Computed values

crystal  symmetry  system  method  remark  result
W$_2$Nb  Cmcm, orthorhombic  (100) biaxial strain, ε = +1.2%  DFT-HSE06  -  computed E$_{gap}$ 0.0 eV
Ta3Pt  Pm-3n  -  DFT (LDA)  -  atomic volume 17 Å³ per atom
TaAgAl  Imma  -  DFT-r2SCAN  -  density of electronic states g(E) within roughly 0.2 eV on either side of the Fermi level 0.472 states/eV per atom
RuNi$_2$Cu  P$\bar{6}$m2, hexagonal  (11$\bar{2}$0) biaxial strain, ε = +0.5%  MN12-L  -  density of electronic states g(E) within roughly 0.2 eV on either side of the Fermi level 0.883 states/eV per atom; average Fermi velocity 3.844 10⁵ m/s
La3AuN3  P4/mmm  -  BEEF-vdW  -  density of electronic states g(E) within roughly 0.2 eV on either side of the Fermi level 0.288 states/eV per atom
GaAl$_3$B$_2$As$_6$  P3m1, trigonal  -  DFT-r2SCAN  -  atomic volume 20 Å³ per atom
IrAsTe  Pmn21  +2% biaxial strain in the (100) plane  optB86b-vdW  -  computed E$_{gap}$ 0.0 eV
Ge$_2$Si  P$\bar{3}$m1, trigonal  biaxially strained by +1.5% in the (0001) plane, cell otherwise fixed  DFT-r2SCAN  -  strain energy 5.836 meV atom⁻¹; direction-averaged in-plane stress σ$_{ip}$ (positive for tension) 3.045 GPa
LiInSSe  I212121  -1.5% uniaxial strain along [100]  DFT-r2SCAN  without LO-TO splitting  highest optical phonon frequency at Γ 360 cm⁻¹
beta-KrF$_2$  P4$_2$/mnm, tetragonal  at p = 2 GPa  r2SCAN+rVV10  -  computed E$_{gap}$ 3.1 eV
MnCo$_5$Ni$_2$  I4/mmm, tetragonal  at the lattice parameters of MnCo$_5$Pt$_2$  MS-B86bl  -  magnetic moment per atom 1.8 μB per atom
Cd$_2$SSe  R3m, rhombohedral  -  HSEsol  -  computed minimum direct band gap 1.487 eV
AuInSn  P4$_2$/mmc, tetragonal  -  LDA (VWN)  doubtful: it includes the strain energy of another functional's geometry  total-energy difference E − E_F$\bar{4}$3m -0.79 meV atom⁻¹
LaZnGa  Imm2  -  PET-OMat-S (machine-learned potential)  -  bulk modulus B 52 GPa
Ti2Ru  I4/mmm  -  DFT-r2SCAN  -  calculated density 7.180 g/cc; average nearest-neighbor distance 2.643 Å; unit-cell parameter a 3.076 Å; lattice parameter c 9.621 Å; min. NN distance for Ru 2.643 Å
WTiSi  Pmmn, orthorhombic  -  DFT-HSE06  -  computed E$_{gap}$ 0.0 eV
B19 TiPt  Pmma, orthorhombic  +1.5% axial strain in the [001] direction  DFT-PBEsol  -  density of electronic states g(E) within roughly 0.2 eV on either side of the Fermi level 0.979 states/eV per atom; average Fermi velocity 3.421 10⁵ m/s; strain energy 2.741 meV atom⁻¹; stress along the uniaxial loading direction (positive for tension) 3.859 GPa
AlB$_2$N$_3$  Cm, monoclinic  at p = 12 GPa  PBEsol on HSE06 bands+SOC  -  300 K electron mobility averaged over x, y and z 104.5 cm²/(V s)
CaPtBN  P4/nmm, tetragonal  -  DFT-r2SCAN  -  density of electronic states g(E) within roughly 0.2 eV on either side of the Fermi level 0.130 states/eV per atom; Voigt–Reuss–Hill shear modulus 73.43 GPa; Hill Young's modulus E$_H$ 189.5 GPa; elastic stiffness c11 216.9 GPa; elastic stiffness c12 124.2 GPa; elastic stiffness c13 101.1 GPa
Na2ZnSiSe4  I-4  -  DFT-r2SCAN  -  hole conductivity effective mass (directional harmonic mean) 0.587 m_e
CuInTeS  Cc, monoclinic  -  DFT-HSE06  doubtful: it includes the strain energy of another functional's geometry  formation energy referenced to the I$\bar{4}$2d phases of CuInS$_2$ and CuInTe$_2$ 27.90 meV atom⁻¹
SrRhSb  P6$_3$/mmc, hexagonal  -  PBEsol+SOC  doubtful: it includes the strain energy of another functional's geometry  formation energy per atom -0.7 eV/atom
SrSi$_4$O$_9$  P$\bar{6}$c2, hexagonal  -  DFT-PBEsol  -  ε$_s$ 10
PdCuZn  I4mm, tetragonal  at the lattice parameters of PdAuZn  AM05  -  density of electronic states g(E) within roughly 0.2 eV on either side of the Fermi level 0.292 states/eV per atom; average Fermi velocity 8.552 10⁵ m/s